DFT results

compound	space group	system	method	remark	result
CuAu-type NaBi	-	Cd_Bi defect, 1 in every 16 substituted	PBEsol	-	density of states within about 0.4 eV of the Fermi level 0.385 states/eV per atom
AlB2-type hafnium diboride	-	-	optB86b-vdW	-	density of states within about 0.4 eV of the Fermi level 0.099 states/eV per atom
Ru3Rh2NiAl6	C2/m	-	PBE	-	density of states within about 0.4 eV of the Fermi level 0.256 states/eV per atom
orthorhombic PtSi	Pnma	Pd substituting for Pt, under -2% of biaxial strain in the (001) plane, 25% Pd	LDA	-	density of states within about 0.4 eV of the Fermi level 0.248 states/eV per atom
Hf2TiCN2	P-3m1	neutral N vacancy, 24-atom cell	PBE	-	density of states within about 0.4 eV of the Fermi level 0.345 states/eV per atom
orthorhombic SrNi₂As₂	Fmmm	-	revTPSS	-	density of states within about 0.4 eV of the Fermi level 0.641 states/eV per atom
orthorhombic V₂AlO₄	Imma	Ti_V defect (6-fold site), 1 in every 8 substituted	PBEsol	-	density of states within about 0.4 eV of the Fermi level 0.495 states/eV per atom; spin polarisation near the Fermi level 80.05 %; net spin moment of the cell 18.89 μB; largest spin moment on one atom 1.806 μB
tetragonal MgHg₂	I4/mmm	neutral Hᵢ defect, cell size N_atoms = 27	PBE	-	density of states within about 0.4 eV of the Fermi level 0.325 states/eV per atom
hexagonal dihafnium sulfide	P6₃/mmc	-	WC	doubtful	density of states within about 0.4 eV of the Fermi level 0.435 states/eV per atom
monoclinic IrPt₃Si₄	Pm	Zn_Si defect (site 4 of 4), 1 in every 16 substituted	PBE	-	density of states within about 0.4 eV of the Fermi level 0.224 states/eV per atom
monoclinic PtPdTe₄	P2/m	-	PBE	-	density of states within about 0.4 eV of the Fermi level 0.422 states/eV per atom
orthorhombic Nb₂AsP	Imm2	neutral Cuᵢ defect, cell size N_atoms = 36	PBE	doubtful: the average over energy may be far from the value at the Fermi level itself, and can even change the other way	density of states within about 0.4 eV of the Fermi level 0.285 states/eV per atom